Computed values

thermal ALD growth of Rh on the Rh(211) surface by alternating pulses of (η5-C5H5)Rh(C2H4)2 and HCOOH, doses: 10 Pa for 2 s then 100 Pa for 10 s, with 5 s purges by a mean-field microkinetic model on RPBE//rev-vdW-DF2 (worse than guessing on published processes) (remark: this model missed its lab check; every site acts as a step edge in the model; the precursor already loosens a ligand as it lands; the model has no sink for the precursor's carbon, so any that stays limits growth; no growth of Rh, with solid C favoured; that may be false, as this functional puts deposition too far uphill; not yet steady) => net Rh growth per cycle (200 °C) 0.0055 atoms/nm²